Calculated properties

[ωB97M-V//ωB97X-D3(BJ)] the gas-phase ion-pair formation e⁻ + GaCl2(hmds) → GaCl2⁻ + hmds⁺ (rearranged) + e⁻, hmds: bis(trimethylsilyl)amido (remark: not checked against measurements): thermochemical threshold energy at 0 K = 6.39 eV
[CCSD(T)//ωB97X-D3(BJ)] gas-phase dissociative electron attachment e⁻ + PMe2(NHtBu) → PMe2 + NHtBu⁻ (remark: not checked against measurements): thermochemical threshold energy at 0 K = 2.45 eV
[r2SCAN-D4//ωB97X-D3(BJ)] the gas-phase dissociative ionization e⁻ + WOCl4(thf) → WOCl4⁺ + THF + 2 e⁻, thf: tetrahydrofuran (remark: not checked against measurements): thermochemical threshold energy at 0 K = 11.04 eV
[r2SCAN-D4//ωB97X-D3(BJ)] Mg(OH)(hfac) + e⁻ → Mg(OH) + hfac⁻ (gas-phase DEA), hfac: hexafluoroacetylacetonato (remark: not checked against measurements): thermochemical threshold energy at 0 K = 1.25 eV